First-principles data

hexagonal Ru in P63/mmc, No. 194, Ti on Ru's site at the top of the slip by 1/3[-12-10] on (10-10) by r2SCAN (remark: not checked against measurements; the reference site may not be converged) => segregation energy at the site closest to the fault plane (negative = bound) -0.466 eV
SiC in P63mc, O on Si's site at the stacking fault (4,1) on (0001), 4H polytype, Zhdanov numbers counted towards the Si face, charge 0 by r²SCAN (VASP) (remark: not checked against measurements) => segregation energy E_seg from a hexagonal site in the bulk to the site nearest the stacking-fault plane (negative values indicate attraction) 0.007 eV, E_seg (lowest-energy site near the SF vs. bulk h site, negative = bound) -0.011 eV